DFT results

dielectric-dependent r²SCAN hybrid on r²SCAN geometries predicts that the 30° Shockley partial in BAs (F-43m, No. 216) (Burgers vector 1/6⟨112⟩, line along ⟨110⟩, glide plane (111), core structure: shuffle set, without the glide set's core column, dipole array with cores 16 Å apart) (remark: the same calculation in r2SCAN missed its lab check; the structures' cores lie at unlike spacings) has a core energy above that of the lowest structure in r2SCAN (mean of the As and B cores) of 0.660 eV/Å. r2SCAN meta-GGA gives an In atom (bonded to 5 O at 2.06 to 2.21 Å) in a-InGaZnO (In:Ga:Zn = 1:3:6) (pristine, quenched model 3) (remark: such values missed their lab check, which had only other elements; a learned potential made the glass) a quadrupole coupling C_Q of ¹¹⁵In of 258 MHz and a field-gradient asymmetry η of 0.26. CCSD(T)//ωB97X-D3(BJ) gives the gas-phase dissociative electron attachment e⁻ + AsHBr2 → AsHBr⁻ + Br (remark: not checked against measurements) a thermochemical threshold energy at 0 K of 0.88 eV. LDA on r²SCAN geometries gives slip by 1/3[-12-10] on (10-10) in Re (P63/mmc) (under 3% tensile strain along the plane's normal, counting the work against that constant stress) (remark: not checked against measurements) a unstable stacking fault energy (relaxed only along the normal) of 729 mJ/m². HSE06 ΔSCF on r²SCAN geometries gives a hydroxyl's O at interstitial H (charge +1) in In-Zn-O in the amorphous phase (In:Zn at. ratio 1:5) (remark: a learned potential made the glass; without the cell's charged background, about 0.2 eV higher per unit of positive charge; most sites include a lasting rearrangement of the glass) a core-level O 1s binding-energy shift (relative to its element's mean in the defect-free film, mean over 8 sites) of 1.81 eV, a core-level O 1s binding-energy shift (relative to its element's mean in the defect-free film, lowest of 8 sites) of 1.29 eV and a core-level O 1s binding-energy shift (relative to its element's mean in the defect-free film, highest of 8 sites) of 2.57 eV. r²SCAN on r²SCAN+rVV10 geometries predicts that an O atom (in C12H27HfO3; bonded to C and Hf) of the adsorbed product of the step O-H* + Hf(OtBu)4 → O-Hf(OtBu)3* + tBuOH on hydroxylated monoclinic HfO2(-111), with 2.3 terminal OH and 2.3 bridging OH per nm² (coverage 0.76 per nm²) (remark: the product may have lower forms) has a Bader charge of O (ground state) of -1.23 e, a Bader charge of O (with the core hole, counting its charge) of -0.72 e and an adsorbate's gain of Bader electrons with the core hole (which overstates the charge transfer) of 0.19. a collision-limit estimate on PBE0-D3(BJ) predicts that the gas-phase reaction TaPhF4 → TaF4 + Ph (remark: not checked against measurements) has a log10 of an upper bound on the high-pressure rate constant in s⁻¹ (200 °C) of -16.4, a log10 of an upper bound on the high-pressure rate constant in s⁻¹ (300 °C) of -10.1 and a log10 of an upper bound on the high-pressure rate constant in s⁻¹ (400 °C) of -5.7. transition-state theory on rev-vdW-DF2//r²SCAN+rVV10 predicts that the reaction [C4H7O]* + MoO2Cl2 → Cl* + [C4H7O]MoO2Cl* at a full inhibitor layer of butanal (bound by butanal → C4H7O* + ½ H2; 4.0 per nm²) on bare W(110) (1.48 nm² cell, gas at 10 Pa) (remark: not checked against measurements; a higher saddle may lie on the way; with estimated vibrations) has a log10 of the rate constant of the reaction from the adsorbed state in s⁻¹ (400 °C) of 5.3. PBE0-D3(BJ)//ωB97X-D3(BJ) predicts that the gas-phase dissociative ionization e⁻ + V(OiPr)3 → V(OiPr)2⁺ + OiPr + 2 e⁻ (remark: not checked against measurements) has a thermochemical threshold energy at 0 K of 10.25 eV. rev-vdW-DF2//r²SCAN+rVV10 gives the reaction Si2H6(g) → SiH3* + SiH3* (dissociative adsorption) at the two atoms of one dimer (bare Si and bare Si) on Si0.75Ge0.25(001)-(2×1) with H background coverage around the reaction site, fully strained to Si (−1.0%) (slab model with a 2.36 nm² lateral cell) (remark: not checked against measurements; one random arrangement of the alloy) an adsorption energy before reaction (negative if bound) of -0.41 eV and a reaction energy (from the separated reactants to the product) of -2.45 eV. r²SCAN-D4/SMD//B3LYP-D4 predicts that the Sn-O bond-breaking reaction in aqueous etching of Sn silicate by the F⁻ ion (cluster model Sn(OH)3-OSi(OH)3) (extra explicit waters: 3, etchant: 1 M, path: new group binds to the metal first) (remark: this method missed its lab check; includes the metal's uptake of water; the metal may hold too few waters; forms with a further bridge, which can be much lower, were left out) has a Gibbs energy of the reactant complex relative to the separated reactants (25 °C) of -41.1 kJ/mol, a Gibbs energy of the first transition state relative to the separated reactants (Sn-F forms, 25 °C) of -25.2 kJ/mol, a Gibbs energy of the first intermediate relative to the separated reactants (with the bond whole and a new group other than water on the metal, 25 °C) of -78.6 kJ/mol, a Gibbs energy of the second transition state relative to the separated reactants (2 H transfers, 25 °C) of -58.1 kJ/mol, a Gibbs energy of the second intermediate relative to the separated reactants (with the bond whole and a new group other than water on the metal, 25 °C) of -64.7 kJ/mol and a Gibbs energy of the third transition state relative to the separated reactants (Sn-O breaks, 25 °C) of -45.6 kJ/mol. r2SCAN meta-GGA predicts that H trapped at a vacancy of Al in Ni2Al3 (P-3m1, No. 164) (lowest-energy Al site) (remark: not checked against measurements; includes the vacancy's move to another kind of site) has a log10 of the vacancies per host atom needed to trap half of the H (100 °C) of -12.4, a log10 of the vacancies per host atom needed to trap half of the H (400 °C) of -7.5 and a log10 of the vacancies per host atom needed to trap half of the H (800 °C) of -5.2. ωB97X-D3(BJ) gives the bimolecular oxidative-addition reaction between Co(CO)2(NO)(g) and Si2H6(g) producing Co(SiH3)2(CO)2(NO)(g) (remark: spin-contaminated; the path may end in a higher isomer of the product) a Si-Si distance (broken bond, in the product) of 4.58 Å, a Si-Si Mayer bond order (broken bond, in the product) of 0.03, a Co-Si distance (new bond in the product) of 2.30 Å, a Co-Si Mayer bond order (new bond in the product) of 0.76 and a Hirshfeld charge on the Co in the product of -0.08 e. CCSD(T)//ωB97X-D3(BJ) predicts that the gas-phase dissociative electron attachment e⁻ + IrMeCl3 → IrMeCl2 + Cl⁻ (remark: not checked against measurements) has a thermochemical threshold energy at 0 K of -1.22 eV. CCSD(T)//ωB97X-D3(BJ) predicts that the gas-phase dissociative electron attachment e⁻ + Nb(OMe) → Nb⁻ + OCH3 (remark: not checked against measurements; an atom's spin-orbit lowering may be too small) has a thermochemical threshold energy at 0 K of 3.47 eV. PBEsol on r²SCAN geometries predicts that an extra Cu atom in amorphous MgSiO3 (mean over cells' lowest sites) (remark: not checked against measurements; a learned potential made the glass) has a transition level above valence band (+1/-1) of 3.06 eV.